DFT (r2SCAN) predicts that AgGa$_3$As$_2$Se$_2$ [P-4m2, no. 115] (at 300 K) has a third-order force as a percentage of the second-order force for classical thermal displacements of 19, a percent of heat-carrying phonon scattering due to four-phonon processes of 23 and a Wigner coherence term as a percentage of total κ$_L$ of 5.
DFT (r2SCAN) predicts that D019 MoRh$_3$ (at 600 K) has a third-order force as a percentage of the second-order force for classical thermal displacements of 20, a percent of heat-carrying phonon scattering due to four-phonon processes of 25 and a Wigner coherence term as a percentage of total κ$_L$ of 4.
DFT (r2SCAN) gives Mg$_2$Si$_2$AsP$_3$ [C2, no. 5] (at 300 K) a third-order force as a percentage of the second-order force for classical thermal displacements of 17, a percent of heat-carrying phonon scattering due to four-phonon processes of 6 and a Wigner coherence term as a percentage of total κ$_L$ of 1.
r²SCAN+rVV10 gives In$_4$Sb$_3$As [P-43m, no. 215] (at 300 K) a third-order force as a percentage of the second-order force for classical thermal displacements of 19, a percent of heat-carrying phonon scattering due to four-phonon processes of 23 and a Wigner coherence term as a percentage of total κ$_L$ of 2.